First-principles data

## Cs6ZnSnSe6 in Cm, monoclinic, in the Cs6ZnSnS6 lattice
DFT (PBEsol) results
remark: doubtful
harmonic average of the effective mass of holes over crystal directions: 1.991 m₀

## Na4SrTe2F2 in P4/mmm, tetragonal
PBE+D4 results
harmonic average of the effective mass of holes over crystal directions: 0.989 m₀